First-principles data

## antipolar Pbca HfO2 (211) slab in vacuum (5 cation layers), indexed on a 10.0 × 5.2 × 5.0 Å cell, with 4 × (O replaced by NH) on each face per 89 Å² cell
r2SCAN+rVV10 results
remark: not checked against measurements
layer-resolved ECoN averaged over both slab faces, cation layer 1 from the surface: 5.8
layer-resolved ECoN averaged over both slab faces, cation layer 2 from the surface: 6.9
layer-resolved ECoN averaged over both slab faces, cation layer 3 from the surface: 6.9

## Pbcn GeO2 (100) slab model (α-PbO2 prototype, 6 cation layers, no substrate), indexed on a 4.3 × 5.3 × 4.8 Å cell, with 3 H2O taken up on each face per 25 Å² cell
r2SCAN+rVV10 results
remark: not checked against measurements; some molecules are loosely bound and turn easily; sensitive to the arrangement of H
effective co-ordination number of cation layer 1, counting inwards from the face whose vacuum level is higher: 5.9
effective co-ordination number of cation layer 2, counting inwards from the face whose vacuum level is higher: 5.9
effective co-ordination number of cation layer 3, counting inwards from the face whose vacuum level is higher: 6.0
effective co-ordination number of cation layer 4, counting inwards from the face whose vacuum level is higher: 6.0
effective co-ordination number of cation layer 5, counting inwards from the face whose vacuum level is higher: 5.9
effective co-ordination number of cation layer 6, counting inwards from the face whose vacuum level is higher: 5.9